Calculated properties

film of cubic Cu$_{2}$O(110) on cubic RbH(110) by r2SCAN+rVV10 with HSE06 band edges → VBO (Cu$_{2}$O relative to RbH) 1.29 eV, CBO (Cu$_{2}$O relative to RbH) -0.659 eV
cubic GaP(110)/tetragonal CuAlS$_{2}$(110) by r2SCAN+rVV10 → work of interfacial separation 1.69 J/m2, minimum interfacial distance 2.21 angstrom, interfacial dipole shift -0.115 eV
trigonal Te(10-10)/cubic BaS(100) by r2SCAN+rVV10 → work of interfacial separation 0.414 J/m2, minimum interfacial distance 2.89 angstrom, interfacial dipole shift 1.12 eV
a-Mg$_{0.7}$Al$_{0.3}$O$_{0.84}$N$_{0.21}$/4H-SiC gate stack by dielectric-dependent PBE0 (remark: a learned potential made the glass) → computed electronic band gap of the insulating layer 4.59 eV
PtTl on amorphous Al2O3 by r2SCAN with HSE06 band edges (remark: a learned potential made the glass; doubtful) → p-type Schottky barrier height 4.14 eV
cubic Pt(111)/HfO$_{2}$(011) [Pbca] by r2SCAN+rVV10 (remark: this method failed a lab check: work of separation) → work of interfacial separation 1.58 J/m2
film of orthorhombic AgCd$_{2}$GaS$_{4}$(010) on rhombohedral KErS$_{2}$(0001) by r2SCAN+rVV10 with HSE06 band edges (remark: 4f levels left out) → VBO (AgCd$_{2}$GaS$_{4}$ relative to KErS$_{2}$) -1.92 eV, CBO (AgCd$_{2}$GaS$_{4}$ relative to KErS$_{2}$) -2.89 eV
I4mm Pb2ZrTiO6(100) [perovskite (110)] on I-42d CuGaSe2(110) by r2SCAN+rVV10 with HSE06 band edges → VBO (Pb$_{2}$ZrTiO$_{6}$ relative to CuGaSe$_{2}$) -2.06 eV
cubic Nb(110) on top of cubic RuSi(110) by r2SCAN+rVV10 with HSE06 band edges (remark: this method failed a lab check: a barrier's change between two metals on one substrate) → n-type Schottky barrier height 0.416 eV, p-type Schottky barrier height 0.280 eV
InAs/Zn0.5Cd0.5Se0.6875Te0.3125 on InAs(110) by HSE06 + spin-orbit coupling → VBO (InAs relative to Zn$_{0.5}$Cd$_{0.5}$Se$_{0.6875}$Te$_{0.3125}$) 0.517 eV, computed energy gap of InAs 0.300 eV, computed energy gap of Zn$_{0.5}$Cd$_{0.5}$Se$_{0.6875}$Te$_{0.3125}$ 1.35 eV
monolayer phosphorene on 1T-TaSe2 by r2SCAN+rVV10 with HSE06 band edges (remark: this method failed a lab check: a barrier's change between two contacts, against spectra) → n-type Schottky barrier height 1.19 eV, p-type Schottky barrier height 0.328 eV
hexagonal LaZn$_{5}$(10-10)/rhombohedral NaErS$_{2}$(10-14) by r2SCAN+rVV10 → minimum interfacial distance 2.33 angstrom, interfacial dipole shift 0.730 eV